Computed values

formula, symmetry, functional, result
MoN2 (molybdenum dinitride), P-6m2, GW (G0W0@r²SCAN), "computed smallest direct band-gap energy Eg,dir 1.64 eV; quasiparticle weight at the valence band maximum 0.77; quasiparticle residue at the bottom of the conduction band 0.77; computed SOC-corrected band gap 1.22 eV; computed smallest direct gap including spin–orbit coupling (SOC) 1.63 eV"
Sr2FeAsO6, Fm-3m, HSE06, "computed smallest direct band-gap energy Eg,dir 3.28 eV"
RbTlTeSe4, Cm, HSE06, "computed smallest direct band-gap energy Eg,dir 1.53 eV; computed SOC-corrected band gap 1.27 eV; computed smallest direct gap including spin–orbit coupling (SOC) 1.47 eV"
Eu2CuGe4O12, P-1, HSE06, "computed smallest direct band-gap energy Eg,dir 3.10 eV"